First-principles data

Crystal, Symmetry, System, Theory, Result
monoclinic NaLiTaNbTe4, C2/m, -, DFT-r2SCAN, mean distance from Nb to its 6 nearest neighbours 2.819 Å; mean distance from Ta to its 6 nearest neighbours 2.810 Å
Pt3Au2, R-3m, -, PET-OMat-S (machine-learned potential), shear modulus (Hill average) 37.53 GPa; Young's modulus (Hill average) 105.7 GPa; elastic constant C11 274.8 GPa; elastic constant C12 164.3 GPa; elastic constant C13 150.9 GPa; elastic constant C33 260.8 GPa
tetragonal TaPd2Zn(110) surface, P4/mmm, 6.0 Å film, DFT-PBEsol, work function 4.48 eV
trigonal La3Rh9B2Ge, P-3m1, -, optB88-vdW, density of states within about 0.4 eV of the Fermi level 0.579 states/eV per atom